First-principles data

Ba3STeSe (P2/m) | PBEsol+D3(BJ) | mean atomic volume 34.9 Å^3/atom
FePt5 (C2/m) | SevenNet-l3i5 (machine-learned potential) | mean atomic volume 15.0 Å^3/atom